amorphous Al2O3 with 7.2 OH per nm², In atom (in C2H6In; bonded to 2 C, and to 2 O of the surface) of the adsorbed product of the step O-H* + InMe3 → O-InMe2* + CH4, coverage 0.90 per nm² by PBEsol ΔSCF on r²SCAN+rVV10 geometries (remark: its lab check passed, but had no case like this; one small patch, and a learned potential made the glass; the surface is metastable, as it has a lower form; its calibration, in a metal, may not carry over; the product may have lower forms) -> BE(In 3d5/2) relative to E<sub>vac</sub> of the surface prior to adsorption (single-line experimental calibration) 450.12 eV
hydroxylated (111) surface of bixbyite-type In<sub>2</sub>O<sub>3</sub> with a bridging OH coverage of 3.4 nm⁻², In atom (in C2H6In; bonded to 2 C, and to 2 O of the surface) of the adsorbed product of the step O-H* + InMe3 → O-InMe2* + CH4, 0.56 nm⁻² coverage by r²SCAN ΔSCF on r²SCAN+rVV10 geometries (remark: its lab check passed, but had no case like this; its calibration, in a metal, may not carry over; the product may have lower forms) -> BE(In 3d5/2) relative to E<sub>vac</sub> of the surface prior to adsorption (single-line experimental calibration) 448.76 eV
clean Si(111)-(2×2) adatom–rest-atom surface, In atom (in CH3In; bonded to C, and to 2 Si of the surface) of reacted InMe3 (split into CH3In (on Si) and 2 × CH3 (on Si)), 0.65 nm⁻² coverage by r²SCAN ΔSCF on r²SCAN+rVV10 geometries (remark: its lab check passed, but had no case like this; the real surface's full reconstruction is left out; its calibration, in a metal, may not carry over; other products may be lower) -> BE(In 3d5/2) relative to E<sub>vac</sub> of the surface prior to adsorption (single-line experimental calibration) 448.63 eV
clean cubic TaN(100) in a distorted geometry, In atom (in Cl2In; bonded to 2 Cl, and to Ta of the surface) of reacted InCl3 (split into Cl2In (on Ta) and Cl (on Ta)), 0.65 nm⁻² coverage by RPBE ΔSCF on r²SCAN+rVV10 geometries (remark: its lab check passed, but had no case like this; the thin slab distorts; the surface is metastable, as it has a lower form; the slab is probably too thin, so it may be 0.4 eV off; its calibration, in a metal, may not carry over; other products may be lower) -> In 3d5/2 core-level binding energy relative to E<sub>F</sub> (calibrated against one experimental peak) 444.29 eV